Computed values

SnCdAg₂SeS₃ (Cm), holes by r²SCAN + spin-orbit coupling (remark: The undoped crystal's own electrons and holes change the coefficient by 10 μV/K or more up to 10¹⁸ per cm³ at 600 K and up to 10¹⁹ at 900 K, and the second set's often at heavier doping and lower temperature too. Those values, of which some even have their sign reversed, hang on the gap, and on giving electrons and holes the same relaxation time. r2SCAN usually makes a gap too narrow. HSE06 gives these bands a gap of 1.14 eV) => Seebeck coefficient S at T = 600 K and doping concentration 1e+18 cm⁻³ 505 uV/K, Seebeck coefficient S at T = 600 K and doping concentration 1e+19 cm⁻³ 470 uV/K, Seebeck coefficient S at T = 600 K and doping concentration 1e+20 cm⁻³ 285 uV/K, Seebeck coefficient S at T = 600 K and doping concentration 1e+21 cm⁻³ 137 uV/K